DFT results

With r2SCAN+rVV10, we obtain for C16H13BrN2O3 (Cc) a 2p-projected electron count per N site in the occupied bands of 3.3, an occupied N 2p band center relative to the valence band maximum of -5.04 eV, a 4p-projected electron count per Br site in the occupied bands of 5.0 and an occupied Br 4p band center relative to the valence band maximum of -2.59 eV.